Computed values

Within DFT-PBEsol, the trigonal Cs₂PtC₂(11-20) surface (P-3m1) (5.6 Å slab) is found to have a mean NN distance of 2.128 Å, a vertical distance between the film's topmost and bottommost nuclei of 3.651 Å and a min. internuclear distance of 1.276 Å.

A Sn substitutional on Mo (next to 3 S and 3 Se) in trigonal Mo₂SSe₃ (P-3m1) (site fraction 1/12) was studied in DFT-PBE, where its theoretical occupied-unoccupied gap equals 0.000 eV.

the tetragonal yttrium phosphate(110) surface (12.2 Å slab) was studied in DFT-PBEsol, where its valence band maximum below the vacuum level equals 7.4 eV.

Within SevenNet-l3i5 (machine-learned potential), a neutral Bi-on-Sb antisite (next to 3 Sb and 3 Te) in Ge2BiSb3Te8 (P1) (28-atom cell, from the pure elements) is found to have a formation enthalpy of -0.1 eV.

Within DFT-PBEsol, trigonal TaGeSi (P3₂12) is found to have a volume of 15 Å³ per atom.

Within GFN1-xTB (tight binding), TiMoS2Se2 (P3m1) is found to have a density of states within about 0.4 eV of the Fermi energy of 0.502 states/eV per atom.

Within DFT-HSE06, a two-dimensional crystal of monoclinic MoSeTe (Pm) (layer count 1) is found to have a valence band maximum below the vacuum level of 5.3 eV.

Within DFT-PBEsol, the (100) surface of Ag2CuAl (I-4m2) (7.7 Å film) is found to have a WF of 4.4 eV.

Within MACE-MPA-0 (machine-learned potential), the (110) surface of Mn2CoNi (P4/mmm) (8.1 Å film) is found to have a surface formation energy of 1.9 J/m².

Within DFT-HSE06, trigonal Ga₃Al₃PSb₅ (P3m1) is found to have a theoretical occupied-unoccupied gap of 0.085 eV.

Within DFT (LDA), a two-dimensional crystal of rhombohedral GeTiO₃ (R-3) (layer count 1) is found to have a hole effective mass mh* harmonically averaged over directions of 1.097 m_0.

the 2H-silicon carbide(10-10) surface (H-terminated 8.0 Å slab) was studied in DFT-r2SCAN, where its valence band maximum below the vacuum level equals 5.2 eV.

Within DFT-PBEsol, neutral N in an interstitial position in face-centered cubic iridium (supercell of 27 atoms) is found to have a density of states within about 0.4 eV of the Fermi energy of 0.909 states/eV per atom.

The (001) surface of rock-salt InAs (Fm-3m) (14.1 Å film) was studied in rSCAN, where its density of states within about 0.2 eV of the Fermi energy equals 0.559 states/eV per atom.

A Se substitutional on P in zinc-blende boron phosphide (F-43m) (site fraction 1/27) was studied in DFT (LDA) (remark: doubtful: it includes the strain energy of another functional's geometry), where its energy of substitution equals 2.3 eV.

A sheet of C (R-3m) (3 layers) was studied in rev-vdW-DF2, where its cleavage energy Ecl equals 0.3 J/m².